Calculated properties

Q: What does r2SCAN meta-GGA give for the (110) surface of TlGa8Al7As16 (I-42m)?
A: The surface energy σ is 0.72 J/m².

Q: What does DFT (PBEsol) give for H at an interstitial site in Cd2ZnBeTe4 (Pc) (remark: may include the filling of a band)?
A: The H binding energy (one added atom) is -1.61 eV.

Task: estimate the r2SCAN+rVV10 result for BiTcO5 (P-1).
Answer: incompressibility 31 GPa

Q: What does r2SCAN meta-GGA give for SrNd2Ga2O7 (Cc)?
A: The shear modulus is 78 GPa.

Task: estimate the r2SCAN meta-GGA result for MgHf3N (P-3m1).
Answer: E_form -0.77 eV atom⁻¹

Q: What does r2SCAN0 give for Mg15PtO16 (P4_2/mmc)?
A: The net magnetization is 0.00 μ_B/atom.

Q: What does r2SCAN+rVV10 give for HfHgB (P-3m1)?
A: The E_form is -0.61 eV atom⁻¹.

Task: estimate the r2SCAN meta-GGA result for the chalcopyrite BeSnAs2(112) surface (remark: may be polar).
Answer: surface energy σ 0.88 J/m²

Task: estimate the r2SCAN meta-GGA result for Ge5O8 (P2_1/c).
Answer: percentage of total facet area from the dominant form in the equilibrium morphology 83 %, flatness of the Wulff construction 7.77 and elongation of the crystal's equilibrium form 1.31

Task: estimate the r2SCAN+rVV10 result for In2Se3 (indium sesquiselenide) (P31m) (without spin polarization).
Answer: E_form -0.64 eV atom⁻¹
When In2Se3 (hexagonal) is measured, the formation enthalpy is -326 kJ/mol.

Q: What does r2SCAN meta-GGA give for Nb2FeAl3 (P4_332)?
A: The net magnetization is 0.00 μ_B/atom.

Q: What does r2SCAN meta-GGA give for LuSiBO5 (P21/c)?
A: The incompressibility is 145 GPa.

Q: What does r2SCAN meta-GGA give for Li2BiSbO6 (Pnn2)?
A: The shear modulus is 55 GPa and the elastic modulus (E) is 140 GPa.

Task: estimate the r2SCAN meta-GGA result for Zr4Co7Ga (R-3m) (remark: the magnetic order is undecided).
Answer: net magnetization 0.00 μ_B/atom

Q: What does HSE06 hybrid DFT give for BeWH4CO4 (F-43m)?
A: The calculated minimum direct band gap is 6.56 eV and the calculated band gap with SOC is 6.18 eV.

Q: What does r2SCAN meta-GGA give for the Ta2AlB6(0001) surface (P6/mmm) (remark: on (0001), nearest to Al)?
A: The DFT-r2SCAN transition-state energy for bond cleavage in H2O is -0.05 eV.

Q: What does r2SCAN meta-GGA give for Li21Pd16H21 (I4/mmm)?
A: The elongation of the crystal's equilibrium form is 1, the flatness of the Wulff construction is 2.17, the percentage of total facet area from the dominant form in the equilibrium morphology is 53 %, the ⟨γ⟩_Wulff is 0.53 J/m², the ΔE_f (5 nm particle) is -0.379 eV atom⁻¹ and the equilibrium crystal shape (ECS) sphericity Ψ is 0.76.

Task: estimate the r2SCAN meta-GGA result for Li13Cu4MgAl15Se7S25 (P1).
Answer: shear modulus 25 GPa and elastic modulus (E) 66 GPa

Task: estimate the HSE06 hybrid DFT result for HgMo7Si14N28 (P-6).
Answer: calculated band gap with SOC 2.32 eV

Task: estimate the HSE06 hybrid DFT result for MgGa2Te4 (I-4).
Answer: volume 32.7 A^3/atom

Q: What does r2SCAN+rVV10 give for PbBi2O4 (C2/m)?
A: The E_exf is 30.1 meV Å⁻².

Task: estimate the HSE06 hybrid DFT result for ThZr2N4 (Cmcm).
Answer: net magnetization 0.00 μ_B/atom

Task: estimate the r2SCAN meta-GGA result for a neutral Si monovacancy in MgSiB2 (P4_2/mmc).
Answer: ΔM_tot per vacancy 0.00 Bohr magnetons

Q: What does r2SCAN+rVV10 give for LaGdBi14Te16Se16 (P1) (remark: the magnetic order is undecided)?
A: The net magnetization is 0.15 μ_B/atom.

Q: What does r2SCAN+rVV10 give for ordered HgIn0.5Ga0.5 (I-42d)?
A: The volumetric mass density is 10.36 g/cm³, the signed distance to the hull of all other phases (positive above) is 82 meV per atom, the E_coh per atom is 1.72 eV atom⁻¹ and the total DOS at the Fermi energy is 0.37 per eV per atom.

Task: estimate the HSE06 hybrid DFT result for BeSiP2 (Pna21).
Answer: calculated band gap E_g 1.89 eV

Task: estimate the r2SCAN meta-GGA result for the CsZr3CoP2Se2(0001) surface (P3m1) (without spin polarization).
Answer: surface energy σ 0.35 J/m²

Task: estimate the r2SCAN meta-GGA result for CrCo7As24 (R-3).
Answer: incompressibility 117 GPa

Task: estimate the HSEsol result for MgCd15Zn16Te31S (Cm).
Answer: volume 30.5 A^3/atom

Task: estimate the HSE06 hybrid DFT result for CaGd3LuSi3O13 (P63).
Answer: calculated band gap E_g 6.27 eV

Q: What does r2SCAN meta-GGA give for Tm2GaSiSe4 (P-3m1)?
A: The E_form is -1.46 eV atom⁻¹.

Q: What does DD-r2SCANH with spin-orbit coupling give for Th3Pt3Sb4 (I-43d)?
A: The offset of the lowest direct gap above the band gap computed with DD-r²SCANH is 0.00 eV.